Calculated properties

Task: estimate the PBEsol result for CsPbCO3F in P-6m2.
Answer: calculated smallest direct gap 3.730 eV

Q: What does r2SCAN give for Sc$_2$TaAsO$_8$ in No. 65?
A: The calculated smallest direct gap is 1.851 eV.